Computed values

Calculations on a tetragonal TaO₂ (110) contact to hexagonal CaAgP (101̄0) with r²SCAN+rVV10 with HSE06 band edges (remark: this method failed a lab check: a barrier's change between two metals on one substrate) yield an n-type Schottky barrier of 0.121 eV and a p-type Schottky barrier of 0.0206 eV. Calculations on F-43m AlP(110) on F-43m CdSe(110) with r²SCAN+rVV10 with HSE06 band edges yield a ΔEv (AlP relative to CdSe) of 0.0998 eV and a ΔEc (AlP relative to CdSe) of 0.975 eV. Calculations on Cmcm Y3Ge4(001) on P21/m Pt6Si5(001) with r²SCAN+rVV10 yield a work of separation W_sep of 2.69 J m⁻², a minimum distance across the interface d_min of 2.42 Å and a contact potential difference (CPD) of -2.21 eV. Calculations on the fcc Au (100)/β-YSF (101̄0) interface with r²SCAN+rVV10 (remark: this method failed a lab check: work of separation) yield a work of separation W_sep of 0.593 J m⁻². Calculations on the 2D heterostructure MoSSe/BiTeBr with HSE06 with r²SCAN's spin-orbit shift yield a calculated band gap Eg of MoSSe of 1.94 eV. Calculations on the 2D heterostructure CF/MoTe₂ with r²SCAN+rVV10 yield an Eb of 14.5 meV Å⁻² and an interface spacing of 3.32 Å. With r²SCAN+rVV10, we obtain for the cubic InAs (110)/tetragonal CuInS₂ (101) interface a work of separation W_sep of 0.857 J m⁻², a minimum distance across the interface d_min of 2.56 Å and an interface dipole of -0.562 eV. Calculations on Pm-3m YPt3(100) on R3m InSe(0001) with r²SCAN+rVV10 with HSE06 band edges (remark: this method failed a lab check: a barrier's change between two metals on one substrate) yield an n-type Schottky barrier of 0.441 eV and a p-type Schottky barrier of 0.683 eV.